First-principles data

Q: What does r2SCAN+D3(BJ)-ATM give for Cu2ZnSiS4 (Pmn21) (+2.25% uniaxial strain along [001], other dimensions held)?
A: The average high-frequency dielectric constant is 6.693 and the long-wavelength index of refraction (isotropic average) is 2.587.

Q: What does DFT (r2SCAN) give for NaAuBaTeSe (P2)?
A: The average high-frequency dielectric constant is 5.374 and the long-wavelength index of refraction (isotropic average) is 2.318.

Task: estimate the DFT (r2SCAN) result for AuBSe2 (I-42d) (remark: doubtful).
Answer: average high-frequency dielectric constant 11.20 and long-wavelength index of refraction (isotropic average) 3.346

Task: estimate the r2SCAN+D3(BJ) result for tetragonal lanthanum oxyfluoride.
Answer: average high-frequency dielectric constant 3.391, long-wavelength index of refraction (isotropic average) 1.841 and birefringence (ne − no) -0.109

Q: What does DFT-PBEsol give for TeSe3O12 (P2) (+4.5% shear deformation between [001] and [010]) (remark: doubtful)?
A: The average high-frequency dielectric constant is 5.081 and the long-wavelength index of refraction (isotropic average) is 2.254.

Task: estimate the r2SCAN+D3(BJ) result for silicon disulfide (Pna21).
Answer: average high-frequency dielectric constant 4.959 and long-wavelength index of refraction (isotropic average) 2.227

Task: estimate the DFT (r2SCAN) result for VNO5 (P4/nmm).
Answer: average high-frequency dielectric constant 4.645 and long-wavelength index of refraction (isotropic average) 2.155

Q: What does DFT (r2SCAN) give for Fr2AsOCl5 (I4mm)?
A: The average high-frequency dielectric constant is 2.883 and the long-wavelength index of refraction (isotropic average) is 1.698.

Q: What does r2SCAN+D3(BJ)-ATM give for In3GaAlP5 (Cm)?
A: The average high-frequency dielectric constant is 9.088 and the long-wavelength index of refraction (isotropic average) is 3.015.

Q: What does DFT (r2SCAN) give for ZnC4H4Se4 (C2)?
A: The average high-frequency dielectric constant is 4.022 and the long-wavelength index of refraction (isotropic average) is 2.006.

Q: What does SOGGA11 give for CsLiGeF6 (P312)?
A: The average high-frequency dielectric constant is 1.887, the long-wavelength index of refraction (isotropic average) is 1.373 and the birefringence (ne − no) is 0.008.

Task: estimate the DFT-PBEsol result for AlGaTe3 (Cc) (remark: doubtful).
Answer: average high-frequency dielectric constant 10.35 and long-wavelength index of refraction (isotropic average) 3.217

Q: What does DFT-PBEsol give for Cs2PoBrCl5 (I4mm) (+3% biaxial strain in the (100) plane, other dimensions held)?
A: The average high-frequency dielectric constant is 3.201 and the long-wavelength index of refraction (isotropic average) is 1.789.

Task: estimate the DFT (r2SCAN) result for CuAlGaS3Br (Cm).
Answer: average high-frequency dielectric constant 5.378 and long-wavelength index of refraction (isotropic average) 2.319

Task: estimate the DFT-PBEsol result for Ca2In4SO7 (R3m).
Answer: average high-frequency dielectric constant 4.570 and long-wavelength index of refraction (isotropic average) 2.138

Task: estimate the DFT (LDA) result for zinc-blende cadmium sulfide (F-43m) (uniaxial strain ε = +0.8% along [111]) (remark: doubtful).
Answer: average high-frequency dielectric constant 6.627 and long-wavelength index of refraction (isotropic average) 2.574
In experiments on unstrained CdS (hawleyite, F-43m), the refractive index is 2.5 (at 589 nm). In experiments on unstrained CdS (zincblende, F-43m), the electronic permittivity is 5.27.

Q: What does DFT-PBEsol give for lutetium pyrogermanate (C2/m)?
A: The average high-frequency dielectric constant is 3.608 and the long-wavelength index of refraction (isotropic average) is 1.900.

Q: What does DFT-PBEsol give for In2Al3As3P2 (Imm2) (8 GPa) (remark: doubtful)?
A: The average high-frequency dielectric constant is 9.768 and the long-wavelength index of refraction (isotropic average) is 3.125.

Task: estimate the DFT (r2SCAN) result for Ba4Te3O (Pm-3m) (remark: doubtful).
Answer: average high-frequency dielectric constant 5.229 and long-wavelength index of refraction (isotropic average) 2.287

Q: What does DFT-PBEsol give for Rb3K3OTe2 (Fmm2)?
A: The average high-frequency dielectric constant is 4.371 and the long-wavelength index of refraction (isotropic average) is 2.091.

Q: What does DFT (r2SCAN) give for ScB3N4 (Pm) (remark: doubtful)?
A: The average high-frequency dielectric constant is 6.354 and the long-wavelength index of refraction (isotropic average) is 2.521.

Q: What does DFT (r2SCAN) give for MgBe2SeS2 (Cc)?
A: The average high-frequency dielectric constant is 4.751 and the long-wavelength index of refraction (isotropic average) is 2.180.

Q: What does DFT-PBEsol give for KMgAuSe2 (P2/c)?
A: The average high-frequency dielectric constant is 5.301 and the long-wavelength index of refraction (isotropic average) is 2.303.

Task: estimate the r2SCAN+D3(BJ)-ATM result for NaLiSrBr4 (Cm).
Answer: average high-frequency dielectric constant 2.779 and long-wavelength index of refraction (isotropic average) 1.667

Task: estimate the DFT (LDA) result for As4SiS8 (F-43m).
Answer: average high-frequency dielectric constant 11.15, long-wavelength index of refraction (isotropic average) 3.340 and birefringence (ne − no) 0.000

Task: estimate the HLE16 result for GaGeO3 (P-31m).
Answer: average high-frequency dielectric constant 3.369, long-wavelength index of refraction (isotropic average) 1.835 and birefringence (ne − no) 0.052

Task: estimate the r2SCAN+D3(BJ)-ATM result for Rb2PdCdHgCl8 (Cm).
Answer: average high-frequency dielectric constant 3.326 and long-wavelength index of refraction (isotropic average) 1.824

Q: What does r2SCAN+D3(BJ) give for ordered Cs0.2K0.8H (C2/m)?
A: The average high-frequency dielectric constant is 2.669 and the long-wavelength index of refraction (isotropic average) is 1.634.

Task: estimate the AK13 result for Cu2CaSiS4 (I-42m).
Answer: average high-frequency dielectric constant 5.470 and long-wavelength index of refraction (isotropic average) 2.339

Task: estimate the DFT-PBEsol result for RbIn2TlSe4 (P-6m2) (under biaxial strain of -2% in the (10-10) plane) (remark: doubtful).
Answer: average high-frequency dielectric constant 9.777 and long-wavelength index of refraction (isotropic average) 3.127

Q: What does r2SCAN+D3(BJ) give for CsAgOsO4 (I-4) (remark: doubtful)?
A: The average high-frequency dielectric constant is 3.602 and the long-wavelength index of refraction (isotropic average) is 1.898.

Q: What does DFT (LDA) give for LiVN2 (I-42d)?
A: The average high-frequency dielectric constant is 9.667, the long-wavelength index of refraction (isotropic average) is 3.109 and the birefringence (ne − no) is 0.484.